Simulation summary

Formula & Method & Remark & ΔE$_{seg}$ (reference: same defect in bulk NiSi, negative = segregation favored) [eV] \\
\hline
diffusion of the pair of substitutional Ru and a vacancy on Ni sites along the (011) twin boundary in MnP-type NiSi & RPBE & not checked against measurements & -0.26 \\